r2SCAN+rVV10 predicts that Cs2CrS3 [Cmce] has a ΔHf of -1.17 eV atom⁻¹.

r²SCAN predicts that MgNi6Al8 [R-3] has a volume of 13.8 A^3/atom.

r2SCAN+rVV10 gives Ag3AlTe4 [I-42m] a real permittivity ε′ at 633 nm of 0.37 and an imaginary part of the relative permittivity at 633 nm of 1.2.

r²SCAN gives NbNi9As2 [P4/mmm] a mean Bader basin volume V_Bader of Nb of 11.9 Å^3, a mean Bader basin volume V_Bader of Ni of 10.9 Å^3 and a mean Bader basin volume V_Bader of As of 14.5 Å^3.